* fluorinated monoclinic HfO2(001), with 7.6 bridging F per nm², O atom (bonded to O and 2 Hf of the surface) of adsorbed atomic O, coverage 0.95 per nm²: r²SCAN on r²SCAN+rVV10 geometries (remark: one of several forms of this termination; the surface is metastable, as it has a lower form; less sure, as electrons probably drifted into a level that the hole pulls down) Bader charge of O (with the core hole, counting its charge) -0.35 e, adsorbate's gain of Bader electrons with the core hole (which overstates the charge transfer) 0.72
* clean hexagonal La$_2$O$_3$(0001), O atom (bonded to H and C, and to 2 La of the surface) of intact adsorbed HCOOH, coverage 0.83 per nm²: r²SCAN on r²SCAN+rVV10 geometries (remark: at best metastable, as a reacted form is lower; a bond of the surface opens; a little less sure, as it converged slowly) Bader charge of O (with the core hole, counting its charge) -0.93 e, adsorbate's gain of Bader electrons with the core hole (which overstates the charge transfer) 0.26